Simulation summary

V2Pt6B (Fm-3m)
functional: PBEsol
bulk modulus: 248 GPa

ordered MoSe0.25Te1.75 (P3m1), -3.6% biaxial (0001) strain at constant perpendicular cell length
functional: r²SCAN+rVV10
energy relative to the unstrained cell: 37.49 meV/atom
mean in-plane stress, positive in tension: -7.029 GPa

Ba1 Cr1 O6 Sn1 Sr1 (F-43m), biaxially strained by -1.5% in the (001) plane
functional: PBEsol
volume: 12 Å³/atom

CrRu intermetallic (Pm-3m)
functional: PBEsol
bulk modulus: 259 GPa